Within transition-state theory on optB88-vdW//r²SCAN+rVV10, the reaction RuO4 → RuO4* (in which the surface's Si-N bond parts) at a full inhibitor layer of CF3COOH (bound by CF3COOH + NH2* → C2O2F3* + NH3; 3.4 per nm²), less one molecule per cell, on amorphous Si3N4 surface with 4.3 NH2 nm⁻² and 4.3 NH nm⁻² (1.16 nm² cell, gas at 10 Pa) (remark: not checked against measurements; a lower path may exist; a structure isn't fully relaxed; from a constrained structure, not a true saddle; its edge-sharing tetrahedra may be unusually reactive; one patch of a glass that a learned potential made; the final products' energy is unknown; the slab has a lower form; with estimated vibrations) is found to have a log10 of the net rate per site in s⁻¹ at 150 °C, ignoring competing reactions of -49.2, a log10 of the net rate per site in s⁻¹ at 250 °C, ignoring competing reactions of -39.7 and a log10 of the net rate per site in s⁻¹ at 350 °C, ignoring competing reactions of -33.1.

Within transition-state theory on HSE06-D3(BJ)//r²SCAN+rVV10, the reaction C2H3O2* + H2O → AcOH + OH* at a full inhibitor layer of acetic acid (bound by AcOH + OH* → C2H3O2* + H2O; 3.4 per nm²) on a-SiO2 with an OH site density of 4.1 sites/nm² (1.45 nm² cell, gas at 10 Pa) (remark: r2SCAN+rVV10 missed its lab check on layers' densities and losses; one patch of a glass that a learned potential made; the loss may only thin the layer; the saddle covers only part of the step; the slab has a lower form) is found to have a log10 of the net rate per site in s⁻¹ at 150 °C, ignoring competing reactions of -0.3, a log10 of the net rate per site in s⁻¹ at 250 °C, ignoring competing reactions of -0.3, a log10 of the net rate per site in s⁻¹ at 350 °C, ignoring competing reactions of -0.2 and a log10 of the net rate per site in s⁻¹ at 450 °C, ignoring competing reactions of -0.1.

Within transition-state theory on rev-vdW-DF2//r²SCAN+rVV10, the reaction [C4H9S]* + HfCpCl3 → Cl* + [C4H9S]Hf(C5H5)Cl2 (HfCpCl3 = trichloro(cyclopentadienyl)hafnium) at a full inhibitor layer of butanethiol (bound by BuSH → C4H9S* + ½ H2; 5.7 per nm²) on clean Ru(0001) surface (1.57 nm² cell, gas at 10 Pa) (remark: not checked against measurements; from a constrained structure, not a true saddle; the final products' energy is unknown; with estimated vibrations) is found to have a log10 of the net rate per site in s⁻¹ at 150 °C, ignoring competing reactions of -52.0, a log10 of the net rate per site in s⁻¹ at 250 °C, ignoring competing reactions of -42.4 and a log10 of the net rate per site in s⁻¹ at 350 °C, ignoring competing reactions of -35.9.

The reaction AlMe2(OiPr) → AlC4H10O* + CH3* (AlMe2(OiPr) = isopropoxodimethylaluminium) at a full inhibitor layer of bis(dimethylamino)dimethylsilane (bound by SiMe2(NMe2)2 → SiC4H12N* + C2H6N*; 1.3 per nm²) on clean W(110) surface (1.48 nm² cell, gas at 10 Pa) was studied in transition-state theory on r²SCAN+rVV10 (remark: not checked against measurements; from a constrained structure, not a true saddle; the product can fall back, so it assumes a further step that takes 1 s; the top may be a constrained point on the way into the layer; with estimated vibrations), where its log10 of the net rate per site in s⁻¹ at 150 °C, ignoring competing reactions equals -3.7, its log10 of the net rate per site in s⁻¹ at 250 °C, ignoring competing reactions equals -4.2 and its log10 of the net rate per site in s⁻¹ at 350 °C, ignoring competing reactions equals -5.9.